Calculated properties

Pb<sub>4</sub>Fe<sub>3</sub>O<sub>8</sub>Br (P4/mmm, no. 123) by r²SCAN+U -> effective mass of electrons 1.90 m0
AgMn<sub>6</sub>(P<sub>3</sub>O<sub>10</sub>)(P<sub>2</sub>O<sub>7</sub>)<sub>2</sub> (P2<sub>1</sub>/m, no. 11) by r²SCAN+U -> effective mass of electrons 1.20 m0
mercury aluminum bromide HgAl<sub>2</sub>Br<sub>8</sub> (C2/m, no. 12) by r²SCAN+rVV10 -> effective mass of electrons 1.10 m0
AgIn(HPO4)2 (P21/c) by DFT-r2SCAN -> effective mass of electrons 0.49 m0